With ωB97X-D3(BJ), we obtain for the gas-phase reaction WF6 + HOSiH2OSiH2OH → W(OSiH2OSiH2OH)F5 + HF (second reactant: a molecular model of a pair of neighbouring silanols; surface modeled: silica) a H-O Mayer bond order (longer reacting bond in the second reactant) of 0.93.

With ωB97X-D3(BJ), we obtain for the gas-phase reaction Zr(N(CH3)2)4 + HOSiH2OSiH2OH → Zr(OSiH2OSiH2OH)(N(CH3)2)3 + HN(CH3)2 (second reactant: a molecular model of a pair of neighbouring silanols; surface modeled: silica) a H-O Mayer bond order (longer reacting bond in the second reactant) of 0.93.